{"compound": "Ag2S", "space_group": "Cmcm", "method": "r²SCAN+rVV10, harmonic", "lowest phonon among the waves that double the cell (negative if imaginary) by r2SCAN [cm⁻¹]": 17, "highest phonon at Γ without the LO shift by r2SCAN [cm⁻¹]": 280, "lowest optical phonon at Γ (negative if imaginary) by r2SCAN [cm⁻¹]": 33, "mean phonon frequency by r2SCAN [cm⁻¹]": 125, "zero-point energy by r2SCAN [meV per atom]": 23.3, "ratio of the lowest phonon gap's upper edge to its lower (1 if there is no gap) by r2SCAN": 1.53}
{"compound": "CuPt-ordered InSb₀.₅As₀.₅", "method": "r²SCAN+rVV10, harmonic", "lowest phonon among the waves that double the cell (negative if imaginary) by r2SCAN [cm⁻¹]": 29, "highest phonon at Γ without the LO shift by r2SCAN [cm⁻¹]": 208, "lowest optical phonon at Γ (negative if imaginary) by r2SCAN [cm⁻¹]": 36, "mean phonon frequency by r2SCAN [cm⁻¹]": 130, "zero-point energy by r2SCAN [meV per atom]": 24.3, "ratio of the lowest phonon gap's upper edge to its lower (1 if there is no gap) by r2SCAN": 1}
{"compound": "SbSc₄Te₃", "space_group": "I4/mmm", "method": "r²SCAN+rVV10, harmonic", "lowest phonon among the waves that double the cell (negative if imaginary) by r2SCAN [cm⁻¹]": 37, "highest phonon at Γ without the LO shift by r2SCAN [cm⁻¹]": 221, "lowest optical phonon at Γ (negative if imaginary) by r2SCAN [cm⁻¹]": 44, "mean phonon frequency by r2SCAN [cm⁻¹]": 136, "zero-point energy by r2SCAN [meV per atom]": 25.2, "ratio of the lowest phonon gap's upper edge to its lower (1 if there is no gap) by r2SCAN": 1}